When a defect pair of H at an interstitial site and O-site F (Hᵢ–F_O) in bixbyite Sc₂O₃ (charge 0) is calculated with DFT (r2SCAN) (remark: such values missed their lab check, which had only other elements), the initial-state Sc 2p BE shift vs. pristine bulk (one atom, 3.8 Å from defect center) is -0.03 eV and the initial-state Sc 2p BE shift vs. pristine bulk (one atom, 6.1 Å from defect center) is -0.20 eV.